* I41/a BaMoO4(112) on R-3m Bi2Se3(0001): r2SCAN+rVV10 work of separation 0.395 J/m^2, smallest cross-interface atomic separation 2.31 angstrom, interface dipole -0.345 eV
* K₂Te (111)/AlPO₄ (0001) interface: r2SCAN+rVV10 with HSE06 band edges valence-band offset (K₂Te minus AlPO₄) 2.97 eV, conduction-band offset (K₂Te minus AlPO₄) -2.09 eV
* Na (110)/Mg (0001) stack, lattice match 3: r2SCAN+rVV10 work of separation 0.756 J/m^2, smallest cross-interface atomic separation 3.13 angstrom, contact potential across the interface -0.856 eV
* Ca₃BiN (100)/monoclinic HfZrO₄ (001) [ferroelectric hafnia (100)] stack: r2SCAN+rVV10 work of separation 1.83 J/m^2, smallest cross-interface atomic separation 1.95 angstrom, interface dipole -1.14 eV
* Pb (100)/SnO (001) stack: r2SCAN+rVV10 smallest cross-interface atomic separation 3.20 angstrom, interface dipole -0.170 eV
* Ca₂Ni₆P₅ (space group Pmmn): r²SCAN crystallographic density Dx 4.84 g cm⁻³, E_hull (compound itself excluded from the hull) 163 meV per atom, cohesive energy 4.45 eV atom⁻¹, N(EF) 0.55 per eV per atom
* Ba₂BiSbO₆ (011̄2)/monoclinic Ga₂O₃ (100) stack: r2SCAN+rVV10 smallest cross-interface atomic separation 1.89 angstrom
* TiB₂ (0001)/Cs₂GeF₆ (111) stack, lattice match 3: r2SCAN+rVV10 (remark: this method failed a lab check: work of separation) work of separation 0.255 J/m^2
* LaAlₓSc₁₋ₓO₃ (x = 0.25)–SrHfₓGe₁₋ₓO₃ (x = 0.5) heterointerface (substrate: SrTiO₃(001)): a dielectric-dependent hybrid+SOC (remark: this method failed a lab check: barrier for electrons) conduction-band offset (SrHf₀.₅Ge₀.₅O₃ minus LaAl₀.₂₅Sc₀.₇₅O₃) 0.388 eV
* TaSb₂ (001)/Ag₂BaSnS₄ (010) stack: r2SCAN+rVV10 with HSE06 band edges (remark: this method failed a lab check: a barrier's change between two metals on one substrate) n-type Schottky barrier height 0.909 eV, p-type Schottky barrier height 0.412 eV
* WS₂ (0001)/B₆As (011̄2) interface: r2SCAN+rVV10 with HSE06 band edges valence-band offset (WS₂ minus B₆As) 1.80 eV, conduction-band offset (WS₂ minus B₆As) -0.0857 eV
* chalcopyrite cadmium silicon diarsenide: r2SCAN+rVV10 bulk modulus K 71 GPa
* Fm-3m Al(100) on Fm-3m KH(100): r2SCAN+rVV10 with HSE06 band edges (remark: this method failed a lab check: a barrier's change between two metals on one substrate) n-type Schottky barrier height 2.22 eV, p-type Schottky barrier height 2.29 eV
* InₓAl₁₋ₓAs (x = 0.875)–AlₓGa₁₋ₓSb (x = 0.0625) heterointerface (substrate: In₀.₈₇₅Al₀.₁₂₅As(110)): HSE06+SOC conduction-band offset (Al₀.₀₆₂₅Ga₀.₉₃₇₅Sb minus In₀.₈₇₅Al₀.₁₂₅As) 0.868 eV, valence-band offset (In₀.₈₇₅Al₀.₁₂₅As minus Al₀.₀₆₂₅Ga₀.₉₃₇₅Sb) -0.738 eV, computed energy gap of In₀.₈₇₅Al₀.₁₂₅As 0.566 eV, computed energy gap of Al₀.₀₆₂₅Ga₀.₉₃₇₅Sb 0.696 eV
* AlP₁₋ₓSbₓ (x = 0.5)–InₓAl₁₋ₓAs (x = 0.5625) heterointerface (substrate: InAs₀.₅P₀.₅(001)): HSE06+SOC conduction-band offset (In₀.₅₆₂₅Al₀.₄₃₇₅As minus AlP₀.₅Sb₀.₅) -0.232 eV, valence-band offset (AlP₀.₅Sb₀.₅ minus In₀.₅₆₂₅Al₀.₄₃₇₅As) 0.104 eV, computed energy gap of AlP₀.₅Sb₀.₅ 1.26 eV, computed energy gap of In₀.₅₆₂₅Al₀.₄₃₇₅As 1.14 eV
* P42/mbc PdSe(001) on P63/mmc WSe2(0001): r2SCAN+rVV10 with HSE06 band edges valence-band offset (PdSe minus WSe₂) -0.0875 eV, conduction-band offset (PdSe minus WSe₂) -0.595 eV
* Fm-3m LiH(100) on I-4 Cu2ZnSnS4(001), fit 2: r2SCAN+rVV10 work of separation 0.681 J/m^2, smallest cross-interface atomic separation 1.67 angstrom, interface dipole -1.33 eV
* C2/m As2Te3(001) on I-42d CuGaS2(110): r2SCAN+rVV10 work of separation 0.263 J/m^2, smallest cross-interface atomic separation 2.44 angstrom, interface dipole -0.566 eV
* Fm-3m HfN(100) on I-42d AgInTe2(110), fit 2: r2SCAN+rVV10 (remark: this method failed a lab check: work of separation) work of separation 1.33 J/m^2
* NiB (010)/AuSn (101̄1) stack: r2SCAN+rVV10 work of separation 2.03 J/m^2, smallest cross-interface atomic separation 2.19 angstrom, contact potential across the interface 0.514 eV
* BaHBr (001)/InP (110) interface: r2SCAN+rVV10 with HSE06 band edges valence-band offset (BaHBr minus InP) -1.12 eV, conduction-band offset (BaHBr minus InP) 1.58 eV
* Hf (0001) on a polar orthorhombic hafnia-type HfO₂ (110) substrate: r2SCAN+rVV10 (remark: this method failed a lab check: a work of adhesion's change between two substrates) work of separation 2.37 J/m^2, adhesion work (no more than twice the surface energy of the metal) 2.37 J/m^2, Young's contact angle 84.5 °
* AlErO₃ on GaN: r2SCAN with hybrid band edges (remark: a learned potential made the glass; this method failed a lab check: barrier for electrons; 4f levels left out) conduction-band offset (AlErO₃ minus GaN) 2.07 eV
* P4/nmm SrHBr(001) on P63/mmc MoSe2(0001): r2SCAN+rVV10 work of separation 0.232 J/m^2, smallest cross-interface atomic separation 3.64 angstrom, interface dipole -0.0160 eV